NaLi2Bi3S6 (C2/m) was studied in GGA-PBE, where its smallest first-neighbour distance of sulfur equals 2.722 Å and its d_max from S to its first coordination shell equals 2.887 Å.